| Crystal | Space group | System | Theory | Density of states N(E) averaged over approximately EF ± 0.2 eV [states/eV per atom] |
|---|---|---|---|---|
| monoclinic BaAu2SiTe3Se | Cm | with the lattice vectors of BaAg2SiTe3Se | rev-vdW-DF2 | 0.056 |